DFT-r2SCAN predicts that IrMoTa₆ in I4/mmm (remark: metallic, and in good metals electrons carry most of the heat) has a Pugh ratio (K/G) of 2.23, a speed of sound (longitudinal) of 4.76 km/s, a transverse sound velocity of 2.52 km/s, a mean sound speed of 2.82 km/s, a Debye temperature θD of 326 K and a minimum lattice thermal conductivity κ_min of 0.82 W m⁻¹ K⁻¹.
DFT-r2SCAN gives La₂PPd₂Sn in P-6m2 an ε2^inter(0.5 eV) of 2.0, an ε2^inter(0.75 eV) of 23, an ε2^inter(1 eV) of 32, an ε2^inter(1.25 eV) of 22, an ε2^inter(1.5 eV) of 15 and an ε2^inter(2 eV) of 13.
r2SCAN+rVV10 predicts that Ag₂Cs₂S₂Se₂Zr in C2 has a heat of formation of -1.2 eV per atom.
DFT-r2SCAN gives Ag₃Al₄GaSr₂ in P-4m2 a 4d-projected electron count per Ag site in the occupied bands of 9.7, an occupied Ag 4d band centre relative to EF of -5.50 eV, a 4s-projected electron count per Ga site in the occupied bands of 1.1, an occupied Ga 4s band centre relative to EF of -6.58 eV, a 4p-projected electron count per Ga site in the occupied bands of 2.5 and an occupied Ga 4p band centre relative to EF of -2.98 eV.
DFT-r2SCAN gives BaLa₂N₄Ti in Cmcm a Pugh ratio (K/G) of 2.38, a speed of sound (longitudinal) of 5.28 km/s, a transverse sound velocity of 2.74 km/s, a mean sound speed of 3.07 km/s, a Debye temperature θD of 347 K and a minimum lattice thermal conductivity κ_min of 0.86 W m⁻¹ K⁻¹.
r2SCAN+rVV10 gives the 119Sn Mössbauer spectrum of Cl₈HgSn₃Tl₂ in R3m an isomeric shift of Sn referred to CaSnO₃ or SnO₂ of 4.24 mm/s, a QS(Sn) of 0.50 mm/s, a tin electric field gradient (Vzz) of -5.68 ×10²¹ V/m² and an EFG asymmetry parameter η at the Sn site of 0.62.
DFT-r2SCAN gives AgCa₅Pt₄ in P4/mmm a 5d-projected electron count per Pt site in the occupied bands of 9.5, an occupied Pt 5d band centre relative to EF of -2.65 eV, a 4d-projected electron count per Ag site in the occupied bands of 9.9 and an occupied Ag 4d band centre relative to EF of -5.06 eV.
DFT-r2SCAN predicts that Au₁₄CuMg in P4/mmm has a maximum ρλ over the transport axes of 10.5 ×10⁻¹⁶ Ω m².